Calculated properties

compound	case	functional	remark	result
interstitial H near the interface of amorphous SiO2 on β-Ga2O3(-201)	1.5 Å into the amorphous SiO2 from interface 2, bonded to 1 O at charge +1, bonded to 1 Ga at charge -1	HISS	one site in one model; shallow levels aren't counted	most stable charge state q with Fermi level at the valence-band maximum of β-Ga₂O₃ 1 e; favored defect charge state with the Fermi level at EC of β-Ga₂O₃ -1 e
amorphous In-Ga-Zn-O (In:Ga:Zn = 5:1:6)	Ga atom (bonded to 4 O; 3.93 Å from the defect) at an O vacancy (charge +2; the missing O was bonded to 1 In and 3 Zn; nearest metals Zn at 2.2 Å, In at 2.3 Å, Zn at 2.3 Å, Zn at 2.9 Å and Zn at 3.7 Å)	r2SCAN meta-GGA	such values missed their lab check; a learned potential made the glass; includes a lasting rearrangement of the glass	gallium-71 quadrupolar coupling C_Q -16.6 MHz; η (EFG) 0.71